compound, space group, method, result
Bi6AtO12, No. 148, r2SCAN+rVV10, effective density of states for holes at T = 300 K 3e+20 cm^-3; E(VB) − E(VB−1) in the spin channel of the valence-band maximum 0.35 eV; depth of the opposite-spin valence-band top below the VBM 0.30 eV
NaCu2PaCl8, P-1, r2SCAN+rVV10, effective density of states for holes at T = 300 K 7.4e+20 cm^-3; energy separation between the two highest valence bands 0.17 eV
Cs2GaNpBr6, No. 12, r2SCAN+rVV10, effective density of states for holes at T = 300 K 3.6e+19 cm^-3; E(VB) − E(VB−1) in the spin channel of the valence-band maximum 0.18 eV; depth of the opposite-spin valence-band top below the VBM 1.02 eV
RbNp(PO4)2, No. 12, r²SCAN, effective density of states for holes at T = 300 K 4.4e+20 cm^-3; E(VB) − E(VB−1) in the spin channel of the valence-band maximum 0.30 eV; depth of the opposite-spin valence-band top below the VBM 0.69 eV
Li2CrP2O7, No. 4, r2SCAN+U, effective density of states for holes at T = 300 K 4.7e+20 cm^-3; E(VB) − E(VB−1) in the spin channel of the valence-band maximum 0.00 eV; depth of the opposite-spin valence-band top below the VBM 2.62 eV
MgMnV4O12, No. 5, r2SCAN+U, effective density of states for holes at T = 300 K 1.8e+20 cm^-3; E(VB) − E(VB−1) in the spin channel of the valence-band maximum 0.34 eV; depth of the opposite-spin valence-band top below the VBM 1.30 eV
Rb2KCrF6, No. 225, r2SCAN+U, effective density of states for holes at T = 300 K 4.2e+21 cm^-3; E(VB) − E(VB−1) in the spin channel of the valence-band maximum 0.00 eV; depth of the opposite-spin valence-band top below the VBM 2.36 eV
TlZnPuS3, No. 63, r2SCAN+rVV10, effective density of states for holes at T = 300 K 6.5e+19 cm^-3; E(VB) − E(VB−1) in the spin channel of the valence-band maximum 0.05 eV; depth of the opposite-spin valence-band top below the VBM 1.27 eV
ferrous chromite, No. 141, r2SCAN+U, effective density of states for holes at T = 300 K 1.5e+21 cm^-3; E(VB) − E(VB−1) in the spin channel of the valence-band maximum 0.00 eV; depth of the opposite-spin valence-band top below the VBM 1.33 eV
Tl2Cu2US4, No. 12, r²SCAN, effective density of states for holes at T = 300 K 9.4e+19 cm^-3; E(VB) − E(VB−1) in the spin channel of the valence-band maximum 0.43 eV; depth of the opposite-spin valence-band top below the VBM 0.68 eV
Ba6P2N, No. 14, r2SCAN+rVV10, effective density of states for holes at T = 300 K 8e+19 cm^-3; E(VB) − E(VB−1) in the spin channel of the valence-band maximum 0.19 eV; depth of the opposite-spin valence-band top below the VBM 0.24 eV
Ag3VF8, C222, r²SCAN, effective density of states for holes at T = 300 K 8.4e+19 cm^-3; E(VB) − E(VB−1) in the spin channel of the valence-band maximum 0.09 eV; depth of the opposite-spin valence-band top below the VBM 0.04 eV
barium gadolinium tantalum oxide, No. 225, r²SCAN, effective density of states for holes at T = 300 K 1.2e+20 cm^-3; E(VB) − E(VB−1) in the spin channel of the valence-band maximum 0.00 eV; depth of the opposite-spin valence-band top below the VBM 0.15 eV
Tl2CdUS4, No. 10, r2SCAN+rVV10, effective density of states for holes at T = 300 K 1.6e+20 cm^-3; E(VB) − E(VB−1) in the spin channel of the valence-band maximum 0.40 eV; depth of the opposite-spin valence-band top below the VBM 0.99 eV
AgMoF6, No. 2, r2SCAN+U, effective density of states for holes at T = 300 K 9.2e+19 cm^-3; E(VB) − E(VB−1) in the spin channel of the valence-band maximum 0.60 eV; depth of the opposite-spin valence-band top below the VBM 0.49 eV
Mn6O11F, No. 8, r2SCAN+U, effective density of states for holes at T = 300 K 4.4e+19 cm^-3; E(VB) − E(VB−1) in the spin channel of the valence-band maximum 0.96 eV; depth of the opposite-spin valence-band top below the VBM 0.79 eV
MnV(PO4)2(OH)2, P-1, r2SCAN+U, effective density of states for holes at T = 300 K 1.5e+20 cm^-3; E(VB) − E(VB−1) in the spin channel of the valence-band maximum 0.65 eV; depth of the opposite-spin valence-band top below the VBM 0.75 eV
MgNiMnO(PO4)2, Pnma, r2SCAN+U, effective density of states for holes at T = 300 K 4.1e+20 cm^-3; E(VB) − E(VB−1) in the spin channel of the valence-band maximum 0.00 eV; depth of the opposite-spin valence-band top below the VBM 0.13 eV
CrGeRuO6, P42nm, r2SCAN+U, effective density of states for holes at T = 300 K 2.7e+20 cm^-3; E(VB) − E(VB−1) in the spin channel of the valence-band maximum 0.00 eV; depth of the opposite-spin valence-band top below the VBM 0.15 eV
Ba3Fe2TiO9, No. 164, r2SCAN+U, effective density of states for holes at T = 300 K 6.8e+19 cm^-3; E(VB) − E(VB−1) in the spin channel of the valence-band maximum 0.03 eV; depth of the opposite-spin valence-band top below the VBM 0.23 eV
NaMgSnCl6, No. 163, r2SCAN+rVV10, effective density of states for holes at T = 300 K 1.7e+21 cm^-3; E(VB) − E(VB−1) in the spin channel of the valence-band maximum 0.00 eV; depth of the opposite-spin valence-band top below the VBM 2.21 eV
SrCuV2O7, Pnma, r²SCAN, effective density of states for holes at T = 300 K 1.5e+21 cm^-3; E(VB) − E(VB−1) in the spin channel of the valence-band maximum 0.00 eV; depth of the opposite-spin valence-band top below the VBM 0.13 eV
BaCrPuN4, No. 2, r²SCAN, effective density of states for holes at T = 300 K 1.4e+20 cm^-3; E(VB) − E(VB−1) in the spin channel of the valence-band maximum 0.02 eV; depth of the opposite-spin valence-band top below the VBM 0.51 eV
MgCrO3, No. 62, r2SCAN+U, effective density of states for holes at T = 300 K 7.1e+20 cm^-3; E(VB) − E(VB−1) in the spin channel of the valence-band maximum 0.00 eV; depth of the opposite-spin valence-band top below the VBM 0.95 eV